tetragonal lead titanate in #99, Co-on-Pb substitution / r²SCAN with HSE06 band edges (remark: a further charge may be stable; this method missed its lab check) / highest stable charge state 1 e / minimum stable charge state -1 e
B-niobium pentoxide in #15, As-on-Nb substitution / DD-RSH-CAM (remark: the carriers may be the host's own; a charge may not be stable) / highest stable charge state 4 e
rhombohedral indium monoselenide, Ge-on-Se substitution, 3a site, CN = 3 (In), d_avg = 2.65 Å / DD-RSH-CAM (remark: a further charge may be stable) / highest stable charge state 0.00 e
ZrO2 in P42/nmc, Sr on Zr's site / HSE06 (remark: a further charge may be stable) / highest stable charge state 0.00 e / minimum stable charge state -2 e
alpha-arsenic telluride, H at an interstitial site / DD-RSH-CAM (remark: a lower state may be missing; this method missed its lab check) / highest stable charge state 1 e / minimum stable charge state -1 e
wurtzite beryllium oxide, Ni-on-Be substitution / HSE06 (remark: this method missed its lab check) / highest stable charge state 1 e / minimum stable charge state -2 e
zincblende silicon carbide, Ru-on-Si substitution / r²SCAN with HSE06 band edges / highest stable charge state 2 e / minimum stable charge state 0.00 e
wurtzite ZnO in P63mc, Se on O's site / DD-RSH-CAM / highest stable charge state 2 e / minimum stable charge state 0.00 e
In3AlAs4 in #215, Zn-on-Al substitution, ordered alloy / HSE06 (remark: not checked against measurements) / highest stable charge state 0.00 e / minimum stable charge state -1 e
α-arsenic triselenide, Ge-on-Se substitution, 4e position, CN = 2 (As), average neighbour distance 2.43 Å / HSE06 / highest stable charge state 2 e / minimum stable charge state -2 e
In4AsP3 in #215, Mo at an interstitial site, ordered alloy / r²SCAN+rVV10 with HSE06 band edges (remark: a lower state may be missing; a charge may not be stable) / highest stable charge state 4 e
B-tantalum pentoxide, Si at an interstitial site / r²SCAN with HSE06 band edges (remark: a lower state may be missing; a further charge may be stable) / highest stable charge state 4 e / minimum stable charge state 2 e
2H-tungsten diselenide, Ta-on-W substitution / DD-RSH-CAM (remark: this method missed its lab check) / highest stable charge state 0.00 e / minimum stable charge state -1 e
HZO in #4, La-on-Zr substitution, ordered alloy / HSE06 (remark: the carriers may be the host's own; a charge may not be stable; not checked against measurements) / highest stable charge state 1 e
alpha-quartz SiO2 in P3221, interstitial Mg / r²SCAN with HSE06 band edges (remark: a lower state may be missing; a further charge may be stable) / highest stable charge state 2 e / minimum stable charge state 0.00 e
wurtzite InN in P63mc, interstitial Ru / DD-RSH-CAM (remark: a lower state may be missing; a further charge may be stable; a charge may not be stable; this method missed its lab check) / highest stable charge state 4 e
diamond cubic silicon, B at an interstitial site / r²SCAN with HSE06 band edges (remark: a lower state may be missing; the guest may have taken a host atom's site; a further charge may be stable) / highest stable charge state 1 e
zincblende indium arsenide in #216, Se-on-As substitution / r²SCAN+rVV10 with HSE06 band edges (remark: a further charge may be stable; this method missed its lab check) / highest stable charge state 1 e / minimum stable charge state 0.00 e
BN in F-43m, Ta on B's site / r²SCAN with HSE06 band edges / highest stable charge state 2 e / minimum stable charge state 0.00 e
CuAu-ordered GaAlAs2 in P-4m2, Bi on Ga's site, an ordered alloy / r²SCAN with HSE06 band edges (remark: a charge may not be stable) / highest stable charge state 2 e
diamond-cubic germanium, Fe at a substitutional site / DD-RSH-CAM (remark: a further charge may be stable; this method missed its lab check) / highest stable charge state 0.00 e
rutile SnO2 in P42/mnm, Ti on Sn's site / DD-RSH-CAM (remark: the carriers may be the host's own; a charge may not be stable; this method missed its lab check) / highest stable charge state 2 e
monoclinic hafnium oxide, Si-on-Hf substitution / r²SCAN with HSE06 band edges (remark: the carriers may be the host's own; a charge may not be stable) / highest stable charge state 4 e
3R-MoS2 in R3m, interstitial Al / DD-RSH-CAM (remark: a charge may not be stable; a lower state may be missing; this method missed its lab check) / highest stable charge state 3 e
GaAl7N8 in #8, Mg-on-Al substitution, ordered alloy, Wyckoff position 2a, coordinated by 4 N at an average distance of 1.90 Å / r²SCAN with HSE06 band edges (remark: a further charge may be stable; this method missed its lab check) / highest stable charge state 0.00 e / minimum stable charge state -1 e
anosovite-type tantalum(V) nitride, H-on-N substitution, Wyckoff position 8f, coordinated by 3 Ta at 2.01 Å on average / DD-RSH-CAM (remark: a further charge may be stable) / highest stable charge state 2 e / minimum stable charge state 0.00 e
α-germanium telluride in #160, Er-on-Ge substitution / DD-RSH-CAM (remark: a further charge may be stable; this method missed its lab check) / highest stable charge state 1 e / minimum stable charge state 0.00 e
rutile titanium dioxide in #136, N at an interstitial site / HSE06 (remark: a lower state may be missing; a further charge may be stable; this method missed its lab check) / highest stable charge state 3 e / minimum stable charge state -3 e
zincblende gallium arsenide, Mg at an interstitial site / r²SCAN with HSE06 band edges (remark: a lower state may be missing) / highest stable charge state 2 e / minimum stable charge state 0.00 e
tetragonal tin monoxide, Al at an interstitial site / DD-RSH-CAM (remark: a lower state may be missing; a further charge may be stable; this method missed its lab check) / highest stable charge state 1 e / minimum stable charge state 0.00 e
indium gallium zinc oxide in #160, Al at an interstitial site / r²SCAN with HSE06 band edges (remark: a lower state may be missing; the guest may have taken a host atom's site; a further charge may be stable) / highest stable charge state 3 e
C in Fd-3m, Ga on C's site / r²SCAN with HSE06 band edges (remark: a further charge may be stable; this method missed its lab check) / highest stable charge state 0.00 e / minimum stable charge state -1 e